HSE gives orthorhombic Ge1 O3 Zn1 in Amm2 (remark: doubtful: it includes the strain energy of another functional's geometry) a ΔE (vs. R$\bar{3}$ phase) of 28.29 meV/atom.